{"formula": "aqueous conversion of [Ba(HO2)(OH)(H2O)6] (distorted dodecahedral, singlet, ligand bound by 1 O, protonated at O) to [Ba(HO2)(OH)(H2O)3] (trigonal prismatic, singlet, ligand bound by 1 O and 1 OH, protonated at coordinated O)", "case": "balanced by liquid water; ligand, in any protonation state: peroxide", "xc": "r²SCAN-D4/SMD//B3LYP-D4 with no outer waters", "remark": "not checked against measurements", "Gibbs energy change under standard-state conditions at 25 °C [kJ mol⁻¹]": 4.3}
{"formula": "the aqueous conversion of [Cu(C10H12N2O8)(H2O)]³⁻ (distorted trigonal bipyramidal, singlet, ligand bound by 2 amine N and 2 carboxyl O) to [Cu(C10H12N2O8)(H2O)]³⁻ (trigonal bipyramidal, singlet, ligand bound by 2 amine N and 2 carboxyl O)", "case": "ligand, in any protonation state: ethylenediaminetetraacetate", "xc": "r²SCAN-D4/SMD//B3LYP-D4 with no outer waters", "remark": "not checked against measurements", "Gibbs energy change under standard-state conditions at 25 °C [kJ mol⁻¹]": 2.6}
{"formula": "aqueous conversion of [Bi(C6H5N3)(H2O)8]³⁺ (tricapped trigonal prismatic, singlet, ligand bound by 1 ring N, protonated at ring N) to [Bi(C6H5N3)(H2O)6]³⁺ (capped trigonal prismatic, singlet, ligand bound by 1 ring N, protonated at ring N)", "case": "balanced by liquid water; ligand, in any protonation state: benzotriazole", "xc": "ωB97M-V/SMD//B3LYP-D4 with no outer waters", "remark": "not checked against measurements", "Gibbs energy change under standard-state conditions at 25 °C [kJ mol⁻¹]": 5.9}
{"formula": "aqueous conversion of [Ce(C2HO4)(H2O)7]²⁺ (capped square antiprismatic, doublet, ligand bound by 2 carboxyl O, protonated at carboxyl O) to [Ce(C2HO4)(H2O)6]²⁺ (dodecahedral, doublet, ligand bound by 2 carboxyl O, protonated at carboxyl O)", "case": "balanced by liquid water; ligand, in any protonation state: oxalate", "xc": "LC-ωPBE-D3(BJ)/SMD//B3LYP-D4 with no outer waters", "remark": "not checked against measurements", "Gibbs energy change under standard-state conditions at 25 °C [kJ mol⁻¹]": -10.8}